Simulation summary

Compound & Space group & Method & Density [g/cm³] & Mean distance to the nearest neighbour [Å] & Lattice constant a [Å] & Lattice constant b [Å] & Lattice constant c [Å] & Mean distance from the Ga site to its 6 nearest neighbours [Å] \\
\hline
Ga5SeS4 & Immm & DFT-r2SCAN & 5.032 & 2.582 & 3.688 & 5.314 & 18.72 & 2.638 \\